Formula	System	Functional	Remark	Result
2-atom titanium nucleus on α-cristobalite SiO2(101) bearing 4.9 single (non-geminal) silanols per nm²	most stable structure that is 3D or stands on the surface	r2SCAN+rVV10	-	d_min(Ti-Ti) in the cluster 1.94 Å; distance to the nearest surface O atom 2.24 Å; cluster net charge from Bader analysis 0.38 e; net Hirshfeld spin moment of the cluster 2.0 μ_B; adhesion energy from a single-point free-cluster reference at the supported geometry (positive if bound) 1.53 eV
a 2-atom Ti cluster on bare TiN(111), ending in Ti	lowest flat-lying form	PBEsol	the slab's magnetism may be an artefact	d_min(Ti-Ti) in the cluster 2.37 Å; distance to the nearest surface Ti atom 2.50 Å; cluster net charge from Bader analysis -0.16 e; net Hirshfeld spin moment of the cluster 0.2 μ_B; adhesion energy from a single-point free-cluster reference at the supported geometry (positive if bound) 7.62 eV